DFT results

InGaAs2O8 [P-1]
functional: HSE06 hybrid DFT
electron band mass: 0.27 m₀

KFrBrCl [P2/m, monoclinic]
functional: r2SCAN meta-GGA
remark: doubtful
hole conductivity effective mass (directional harmonic mean): 1.570 m₀

tetragonal zircon BiVO4 [I41/amd], +0.8% biaxial strain in the (001) plane
functional: DFT-LDA
strain energy E$_s$: 1.092 meV per atom
half-trace of the in-plane stress tensor (compression negative): 1.528 GPa

Ti$_3$WSi$_2$Ge$_2$ [Pmmm, orthorhombic]
functional: r2SCAN meta-GGA
calculated E$_g$: 0.00 eV

Cs2TaOBr4Cl [I4mm]
functional: r2SCAN meta-GGA
formation energy per atom: -1.98 eV per atom

chalcopyrite ZnSiP$_2$ [I$\bar{4}$2d, tetragonal], uniaxially strained by -0.8% along [100]
functional: DFT (PBEsol)
calculated E$_g$ (direct): 1.200 eV
experimental value: unstrained ZnSiP2 (I-42d): smallest direct gap = 3.03 eV (80 K, thermoreflection)

MgAgAs-type PdErSb
functional: PBEsol+SOC
maximum spin magnetic moment on a single atom: 2.462 μB
maximum magnitude of the site-projected orbital moment: 3.351 μB

MgZnSeTe [Cc]
functional: DSH
calculated E$_g$: 3.20 eV

Ni$_2$Y$_2$Te [P$\bar{6}$m2, hexagonal]
functional: revTPSS
electronic density of states near the Fermi level (within about 0.2 eV): 1.186 states/eV per atom

Ag$_4$Mg$_2$EuSr$_5$ [I4/mmm, tetragonal]
functional: HSE06 hybrid DFT
calculated E$_g$: 0.00 eV

InFrO$_2$ [I$\bar{4}$2d, tetragonal]
functional: DFT-LDA
remark: doubtful: it includes the strain energy of another functional's geometry
formation energy per atom: -1.71 eV per atom

half-Heusler RhTiSb
functional: r2SCAN meta-GGA
bulk modulus B$_0$: 155 GPa

HfY$_2$Mg$_3$ [P4/mmm, tetragonal]
functional: HISS+SOC
calculated E$_g$: 0.00 eV

Tl2GeS [I-42d]
functional: r2SCAN meta-GGA
remark: without LO-TO splitting
top zone-centre optical mode: 210 cm-1

α-B, uniaxially strained by +1.5% along [11$\bar{2}$0]
functional: DFT (PBEsol)
remark: without LO-TO splitting
top zone-centre optical mode: 1174 cm-1

V8Se3S [I4mm]
functional: r2SCAN meta-GGA
remark: doubtful: it includes the strain energy of another functional's geometry
formation energy referenced to the P4/nmm phases of V$_2$S and V$_2$Se: -0.882 meV per atom